Calculated properties

## tetragonal CoGa4Al in I4/mcm, No. 140, Sn_{Al}, substituted fraction x = 1/4
PET-OMat-S (machine-learned potential) results
substitution energy: 0.98 eV

## Rh2O3(II)-type alumina, Te_{Al}, substituted fraction x = 1/16
r²SCAN results
substitution energy: 10.80 eV

## tetragonal Mg2Zn3S4Se in I-4m2, No. 119, P_{S} (next to 4 Zn), substituted fraction x = 1/12
LDA results
remark: doubtful: it includes the strain energy of another functional's geometry
substitution energy: 2.90 eV

## monoclinic Sn5Ge2Si5 in Pm, No. 6, Bi_{Sn} (next to 1 Ge and 3 Sn), substituted fraction x = 1/10
PET-OMat-S (machine-learned potential) results
substitution energy: 0.56 eV

## tetragonal Mg3La4Ag in P4/mmm, No. 123, In_{Ag}, substituted fraction x = 1/4
PET-MAD-S 1.6 (machine-learned potential) results
substitution energy: -0.86 eV

## Hf2IrNi3Si4 in P-4m2, Co substituting for Ni (8-fold site), 1 in 12
SOGGA results
substitution energy: -0.14 eV

## monoclinic Ag4HgGe2S7 in Cc, No. 9, Ga_{Ge} (site 1 of 2), substituted fraction x = 1/4
GGA-PBEsol results
substitution energy: -0.23 eV

## monoclinic Ir2AuZn3 in C2/m, No. 12, In_{Zn} (8-fold site), substituted fraction x = 1/12
r²SCAN results
substitution energy: 0.66 eV

## γ2-Mn5Al8 in R3m, No. 160, Ru_{Al} (next to 8 Al and 3 Mn), substituted fraction x = 1/16
GAM results
remark: doubtful: it includes the strain energy of another functional's geometry
substitution energy: -1.35 eV

## cubic Ag7In in Fm-3m, No. 225, Cd_{In}, substituted fraction x = 1/4
GGA-PBEsol results
remark: doubtful
substitution energy: 0.04 eV

## cubic VZn7 in Fm-3m, No. 225, Hf_{V}, substituted fraction x = 1/4
r2SCAN-L results
remark: doubtful: it includes the strain energy of another functional's geometry
substitution energy: -0.22 eV

## hexagonal ScGaAlN3 in P63mc, No. 186, C_{N} (next to 3 Al and 1 Sc), substituted fraction x = 1/18
SevenNet-0 (machine-learned potential) results
substitution energy: 3.56 eV

## AsP in R-3m, S substituting for P, 1 in 26
r2SCAN+rVV10 results
substitution energy: 0.90 eV

## triclinic Sc6SbAs3S2 in P-1, No. 2, Ga_{Sc} (next to 3 As, 2 S and 1 Sb), substituted fraction x = 1/18
GGA-PBEsol results
substitution energy: 3.02 eV

## BaP3 in C2/m, Sn substituting for P (3-fold site), 1 in 24
HSE results
remark: doubtful: it includes the strain energy of another functional's geometry
substitution energy: 1.44 eV

## NiAs-type titanium monosulfide, Mg_{Ti}, substituted fraction x = 1/18
r²SCAN results
substitution energy: 0.93 eV